First-principles data

At the HSEsol level, Ru2Si (C2/m) shows a mean density of states in a window of roughly ±0.4 eV centred on EF of 0.451 states/eV per atom. At the r2SCAN level, a Sn_{As} center in monoclinic Sc3As2Se (C2/m, #12) (1 in 10) shows a mean density of states in a window of roughly ±0.4 eV centred on EF of 0.289 states/eV per atom. According to r2SCAN-L, cubic rhodium gallium antimonide RhGaSb (F-43m, #216) has a mean density of states in a window of roughly ±0.4 eV centred on EF of 0.404 states/eV per atom. According to WC, a neutral O interstitial in TaMoCN (P-3m1) (32-atom cell) has a mean density of states in a window of roughly ±0.4 eV centred on EF of 0.350 states/eV per atom. At the HSE06 level, tetragonal tantalum iron boride Ta2FeB2 (P4/mbm, #127) shows a mean density of states in a window of roughly ±0.4 eV centred on EF of 0.230 states/eV per atom, a spin polarization near the Fermi level of -3.89 % and a largest local magnetic moment (spin contribution) of 2.630 μ_B. According to r2SCAN, tetragonal lanthanum iridium nickel antimonide La2IrNi4Sb3 (P-4m2, #115) has a mean density of states in a window of roughly ±0.4 eV centred on EF of 0.873 states/eV per atom. At the HSE06 level, an Al_{Sb} center in trigonal scandium tin antimonide Sc10Sn3Sb3 (P31m, #157) (1 in 9) shows a mean density of states in a window of roughly ±0.4 eV centred on EF of 0.525 states/eV per atom. At the r2SCAN+SOC level, a neutral N_{i} center in tetragonal zirconium titanium nitride ZrTi5N6 (P4/mmm, #123) (48-atom cell) shows a mean density of states in a window of roughly ±0.4 eV centred on EF of 0.386 states/eV per atom. According to r2SCAN+rVV10, a Hf_{Ti} center in orthorhombic titanium rhodium arsenide TiRhAs (Pnma, #62) (1 in 8) (remark: doubtful: the average over energy may be far from the value at the Fermi level itself, and can even change the other way) has a mean density of states in a window of roughly ±0.4 eV centred on EF of 0.388 states/eV per atom. At the HISS level, tetragonal Sr2Pd4GeAs3 (P-4m2, #115) shows a mean density of states in a window of roughly ±0.4 eV centred on EF of 0.394 states/eV per atom. According to PBEsol, a neutral v_{Y} center in tetragonal yttrium rhodium platinum silicide YRhPtSi2 (P4/nmm, #129) (40-atom cell) has a mean density of states in a window of roughly ±0.4 eV centred on EF of 0.348 states/eV per atom. According to vdW-DF-C09, Ta2Nb2SeS11 (Pm) has a mean density of states in a window of roughly ±0.4 eV centred on EF of 0.192 states/eV per atom. At the PBEsol level, a neutral Si vacancy (8-fold site) in Sc3Si5 (P1) (32-atom cell) shows a mean density of states in a window of roughly ±0.4 eV centred on EF of 0.375 states/eV per atom. At the PBEsol level, Pt9ZnIn2 (P4/mmm) shows a mean density of states in a window of roughly ±0.4 eV centred on EF of 0.710 states/eV per atom. At the HSE06 level, tetragonal barium gold indium germanide Ba2AuIn4Ge3 (P-4m2, #115) shows a mean density of states in a window of roughly ±0.4 eV centred on EF of 0.325 states/eV per atom. According to SOGGA, a neutral Fe-on-Ni antisite in Fe9Pt2Ni (P4/mmm) (48-atom cell) has a mean density of states in a window of roughly ±0.4 eV centred on EF of 1.180 states/eV per atom, a spin polarization near the Fermi level of -27.75 %, a M_tot per cell of 100.4 μ_B and a largest local magnetic moment (spin contribution) of 2.663 μ_B. At the r2SCAN+D3(BJ) level, a Sn_{In} center (11-fold site) in trigonal intermetallic Cu2In3 (P-3m1, #164) (1 in 18) shows a mean density of states in a window of roughly ±0.4 eV centred on EF of 0.322 states/eV per atom. At the PBEsol level, a neutral Ba_{i} center in trigonal sodium barium tantalum oxide NaBa2Ta3O9 (P-3m1, #164) (30-atom cell) shows a mean density of states in a window of roughly ±0.4 eV centred on EF of 0.210 states/eV per atom. At the BEEF-vdW level, hexagonal magnesium vanadium gallium carbide MgV4GaC2 (P-6m2, #187) shows a mean density of states in a window of roughly ±0.4 eV centred on EF of 0.639 states/eV per atom. According to PBEsol, a neutral Zn-on-Hf antisite (next to 3 Hf, 1 Sc and 12 Zn) in ScHf3Zn8 (P3m1) (36-atom cell) has a mean density of states in a window of roughly ±0.4 eV centred on EF of 0.770 states/eV per atom. At the r2SCAN+rVV10 level, tetragonal LaNiSiN (P4/nmm, #129) shows a mean density of states in a window of roughly ±0.4 eV centred on EF of 0.432 states/eV per atom. At the SG4 level, trigonal tungsten molybdenum nitride W5MoN6 (P3m1, #156) shows a mean density of states in a window of roughly ±0.4 eV centred on EF of 0.670 states/eV per atom. According to mBEEF, a neutral v_{Ag} center (site 1 of 2) in tetragonal intermetallic Y4AuAg3 (P4/mmm, #123) (32-atom cell) has a mean density of states in a window of roughly ±0.4 eV centred on EF of 0.676 states/eV per atom. According to HSE06, tetragonal intermetallic Zr2InSn (P4/mmm, #123) has a mean density of states in a window of roughly ±0.4 eV centred on EF of 0.419 states/eV per atom. At the HSE06 level, Nb substituting for Ag (site 1 of 2) in 4H-Ag (P63/mmc) (1 in 36) shows a mean density of states in a window of roughly ±0.4 eV centred on EF of 0.309 states/eV per atom. According to r2SCAN+SOC, monoclinic Zr5TaAsN5 (Cm, #8) (close pair) has a mean density of states in a window of roughly ±0.4 eV centred on EF of 0.325 states/eV per atom. At the PBEsol level, a Rh_{Ge} center in tetragonal manganese gallium germanide MnGaGe (P4/nmm, #129) (1 in 8) shows a mean density of states in a window of roughly ±0.4 eV centred on EF of 0.509 states/eV per atom, a spin polarization near the Fermi level of -18.67 %, a M_tot per cell of 14.88 μ_B and a largest local magnetic moment (spin contribution) of 2.048 μ_B. According to r2SCAN+rVV10, an Au_{Fe} center (next to 8 Fe) in D03 Fe3Si (1 in 24) has a mean density of states in a window of roughly ±0.4 eV centred on EF of 0.729 states/eV per atom, a spin polarization near the Fermi level of -43.72 %, a M_tot per cell of 50.75 μ_B and a largest local magnetic moment (spin contribution) of 2.690 μ_B. At the r2SCAN+SOC level, a Ni_{Cu} center (site 2 of 2) in hexagonal intermetallic Cu6InSn (P-6m2, #187) (1 in 18) (remark: doubtful) shows a mean density of states in a window of roughly ±0.4 eV centred on EF of 0.295 states/eV per atom. At the PBEsol level, a Cu_{Pd} center in monoclinic PdCo3SiGe3 (Cm, #8) (1 in 4) shows a mean density of states in a window of roughly ±0.4 eV centred on EF of 0.548 states/eV per atom. According to r2SCAN, a neutral v_{Mn} center (next to 7 Co, 6 Mn and 1 Pt) in orthorhombic intermetallic Mn6Co5Pt (Immm, #71) (24-atom cell) has a mean density of states in a window of roughly ±0.4 eV centred on EF of 0.710 states/eV per atom, a spin polarization near the Fermi level of 10.37 %, a M_tot per cell of 54.57 μ_B and a largest local magnetic moment (spin contribution) of 3.491 μ_B. At the r2SCAN level, monoclinic intermetallic SrAgZn2In (C2, #5) shows a mean density of states in a window of roughly ±0.4 eV centred on EF of 0.473 states/eV per atom.